DFT results

Calculations on Nb2HgO6 [Pbcn, no. 60] with r²SCAN yield a K0 of 128 GPa.
Calculations on P2Te4O13 [P2_1/c, no. 14] with r²SCAN yield a r2SCAN high-frequency relative permittivity of 4.08.
Calculations on La8Si8CO28 [P1, no. 1] (without spin polarization) with r²SCAN yield a density of 5.03 g/cc and an E_coh of 6.75 eV/atom.
With r²SCAN, we obtain for the MoTaB(110) surface [P4/mbm, no. 127] an E_surf of 3.48 J/m^2.
With r2SCAN+D4, we obtain for Ge2S [Cmcm, no. 63] an elongation of the Wulff shape of 1.19, a flatness of the crystal's equilibrium form of 4.35, a fraction of the Wulff shape covered by the predominant {hkl} family of 71 %, a surface energy weighted by Wulff facet area fractions of 0.28 J/m^2, an E_f of a 5 nm nanoparticle of -0.047 eV/atom and a sphericity Ψ of the equilibrium particle shape of 0.63.
Calculations on the (120) surface of Lu15InO16Se8 [Cm] with r²SCAN yield an E_surf of 0.74 J/m^2.
Calculations on the (31-2) surface of Pd4AuB [C2/m] with r²SCAN yield an E_surf of 1.41 J/m^2.
Calculations on Hg5TeSe4 [R3m, no. 160] with r2SCAN+rVV10 yield an elongation of the Wulff shape of 1.03, a flatness of the crystal's equilibrium form of 1, a fraction of the Wulff shape covered by the predominant {hkl} family of 51 %, a surface energy weighted by Wulff facet area fractions of 0.282 J/m^2, an E_f of a 5 nm nanoparticle of -0.136 eV/atom and a sphericity Ψ of the equilibrium particle shape of 0.90.
Calculations on the Zr2S3(100) surface [Fddd, no. 70] with r²SCAN yield an E_surf of 0.56 J/m^2.
With r²SCAN, we obtain for Ni32B24N [C2, no. 5] (without spin polarization) a cell volume per atom of 8.3 Å^3/atom.
With r²SCAN, we obtain for SrGe2O5 [Cmce, no. 64] a shear modulus of 67 GPa and a modulus of elasticity of 169 GPa.
With r2SCAN+rVV10, we obtain for AlIn2Ti5 [I4/mmm, no. 139] a formation energy from the elements of -0.28 eV/atom.
With r²SCAN, we obtain for Mg2BaSb2 [P-3m1, no. 164] a K0 of 40 GPa.
With GGA-PBEsol, we obtain for the Ir2Ce(311) surface [Fd-3m, no. 227] an E_vac − EF of 3.76 eV.
Calculations on Zr7HfO8Se8 [R3, no. 146] with r2SCANh yield a net magnetization of 0.00 μ_B/atom.
Calculations on Zr2HfMg2 [R-3m, no. 166] with r²SCAN yield a density of 5.91 g/cc, an energy above the lowest-energy combination of other phases of 63 meV atom⁻¹, an E_coh of 4.20 eV/atom and a density of states at the Fermi level of 0.84 per eV per atom.